Formula & Space group & Functional & Remark & Result \\
\hline
MgSn$_3$ & No. 221 & LDA & doubtful & average band velocity magnitude at E$_F$ 8.301 10⁵ m/s \\
Co$_2$InU & No. 225 & PBEsol & - & average band velocity magnitude at E$_F$ 2.114 10⁵ m/s; electron spin polarization in an energy window around E$_F$ 29.92 % \\